First-principles data

thorium nitride iodide (ThNI) (P4/nmm, no. 129), gap: G0W0, wavelength: 589, thickness: 500 | DFT (r2SCAN) | calculated Kane energy of the transition across the least direct gap 0.00 eV
Cs₃PdO₂ (P4₂/mnm, no. 136), gap: HSE06, wavelength: 589, thickness: 500 | DFT (r2SCAN) | calculated Kane energy of the transition across the least direct gap 0.00 eV